## Cd4HgS3Se2 [R3m], (010) surface, 4.2 Å film
HLE16 results
E_vac − E_CBM: 4.60 eV

## monoclinic CaGa₄O₇ [C2/c], C substituting for Ga (site 2 of 2), site fraction 1/8
HSE results
substitutional energy: 4.42 eV

## monoclinic BaN₃W [C2/m], (110)-oriented surface, 14.9 Å thick
HSE results
theoretical bandgap energy: 2.05 eV

## monoclinic Ga₃InSe₄ [Cm], two-dimensional (2D) nanosheet, number of layers: 1
rVV10 results
electron band mass: 0.15 m_e

## orthorhombic AgBa₂Sb₄Zn₃ [C222]
rMS-RPBEl results
density of states within about 0.4 eV of the Fermi energy: 0.245 states/eV per atom

## cubic AlBa₃O [Pm3̄m]
AM05 results
theoretical bandgap energy: 0.00 eV

## orthorhombic Ba₂F₆Pb [Immm], (100)-oriented surface, 8.6 Å thick
r²SCAN results
E_vac − E_CBM: 0.45 eV

## monoclinic indium(III) bromide (InBr₃) [C2/m], two-dimensional (2D) nanosheet, 2 monolayers
BEEF-vdW results
cleavage energy Ecl: 0.15 J/m²

## monoclinic Ag₂InSr₂ [C2/c], (010)-oriented surface, 9.1 Å thick
HSE12s results
remark: doubtful: it includes the strain energy of another functional's geometry
γ_surf: 0.67 J/m²

## CaAgGe2 [Pnma], Hf substituting for Ca, 1 in 8
GAM results
remark: doubtful: it includes the strain energy of another functional's geometry
substitutional energy: 1.57 eV

## orthorhombic O₄VW [Pmn2₁]
GGA-PBEsol results
theoretical bandgap energy: 0.00 eV

## cubic AlCuPtTi [F4̄3m], (110)-oriented surface, 8.6 Å thick
HSE results
remark: doubtful: it includes the strain energy of another functional's geometry
γ_surf: 1.89 J/m²

## trigonal Al₂MoTi₃ [P3̄m1], neutral Ti antisite on the Mo site, 54-atom supercell, elemental reference states
HSE results
remark: doubtful: it includes the strain energy of another functional's geometry
energy of formation: 1.12 eV

## rhombohedral AuPd₃Sb₆Sn₂ [R3̄]
r2SCAN+SOC results
theoretical bandgap energy: 0.00 eV

## zircon-type yttrium orthovanadate
GGA-PBEsol results
formation energy per atom: -3.13 eV per atom

## monoclinic Co₃Ni₂Pt [C2/m]
HSE results
net magnetic moment μ: 1.35 μB per atom

## BaAg3In4 [P4/mmm], neutral Ag vacancy (8-fold site), 32-atom cell, from the pure elements
r²SCAN results
energy of formation: 0.42 eV

## K3AuSn4 [Pmmn], Bi substituting for Sn (site 2 of 2), 1 in 16
rVV10 results
remark: doubtful: it includes the strain energy of another functional's geometry
substitutional energy: 0.14 eV

## hexagonal B₃Ru₂ [P6₃/mmc], Nb substituting for Ru, site fraction 1/16
HSE results
density of states within about 0.4 eV of the Fermi energy: 0.165 states/eV per atom

## Rb2AsP2 [Fmmm], neutral As-on-P antisite, 50-atom cell
HSE results
theoretical largest gap near EF: 1.267 eV
theoretical electronic gap between occupied and empty levels: 1.267 eV

## D03 Ta₃W, (110)-oriented surface, 6.9 Å thick
GGA-PBEsol results
γ_surf: 2.87 J/m²

## triclinic Fe₃In₂Si₃ [P1̄]
MS2 results
remark: doubtful: it includes the strain energy of another functional's geometry
formation energy per atom: 0.02 eV per atom

## tetragonal CrMn₃V₄ [P4/mmm]
r²SCAN results
unit-cell edge length a: 2.862 Å
cell parameter along the c axis: 11.48 Å
calculated density: 7.427 g/cm³
nearest-neighbor distance averaged over all atoms: 2.477 Å
minimum distance between any two atoms: 2.470 Å

## orthorhombic HfO₈TiV₂ [Cmmm], (100)-oriented surface, 9.7 Å thick
r2SCAN+rVV10 results
net magnetic moment μ: 0.17 μB per atom

## monoclinic Ba₂Cd₂Cu₂S₅ [C2/m], (100)-oriented surface, 19.9 Å thick
LDA+U results
remark: doubtful: it includes the strain energy of another functional's geometry
γ_surf: 0.59 J/m²

## rhombohedral Au₃BaSi [R3m], (112̄0)-oriented surface, 16.9 Å thick
LDA results
remark: doubtful: the cells may differ in a second way, such as a distortion that only some of them made, so their differences needn't come from the stated change
density of states within about 0.2 eV of the Fermi energy: 0.350 states/eV per atom

## orthorhombic MgNiTb [Cmcm], (110)-oriented surface, 10.4 Å thick
GGA-PBEsol results
γ_surf: 1.29 J/m²

## zirconium diiodide (ZrI₂), Cl substituting for I (site 1 of 2) in a sheet, site fraction 1/24
r²SCAN results
E_vac − E_CBM: 3.79 eV

## D019 Co₃Pt [P6₃/mmc], (0001)-oriented surface, 8.2 Å thick
PBEsol+DMFT results
max. long-lived d moment (PM state): 1.409 μB
instantaneous d-shell moment (maximum over sites): 1.842 μB
quasiparticle mass enhancement: 3.303

## NaCuS [P63/mmc], neutral Na-on-Cu antisite, 24-atom cell, from the pure elements
AM05 results
remark: doubtful: it includes the strain energy of another functional's geometry
energy of formation: -0.20 eV

## NbNi2Zn3 [P4/mmm], (101) surface, 10.9 Å film
HSE results
remark: doubtful: it includes the strain energy of another functional's geometry
γ_surf: 1.99 J/m²

## tetragonal Mo₃Ta₂ [P4/mmm], (001)-oriented surface, 8.0 Å thick
r2SCAN+SOC results
theoretical bandgap energy: 0.00 eV